First-principles data

Crystal  Symmetry  Method  Result
hexagonal Hf4GaC2S  P-6m2, hexagonal  r2SCAN  N(E_F) 0.19 per eV per atom
monoclinic GdScGe2O7  C2, monoclinic  r²SCAN shifted to the HSE06 gap  long-wavelength refractive index 1.82; high-frequency dielectric constant 3.33; real part of the complex refractive index at 589 nm 1.85; birefringence in the long-wavelength limit 0.047; birefringence value (Δn) at λ = 589 nm 0.049; V_d 48
rhombohedral RbNaIn2Br6  R3, rhombohedral  HSE06  calculated energy band gap 2.09 eV
orthorhombic Rb3MoN3  Cmcm, orthorhombic  r2SCAN  number of 4p electrons per rubidium atom in filled states 6.0; normalized first moment of the occupied Rb 4p projected density of states about the VBM -11.28 eV; number of 4d electrons per molybdenum atom in filled states 4.1; normalized first moment of the occupied Mo 4d projected density of states about the VBM -3.12 eV; number of 2p electrons per nitrogen atom in filled states 4.3; normalized first moment of the occupied N 2p projected density of states about the VBM -1.64 eV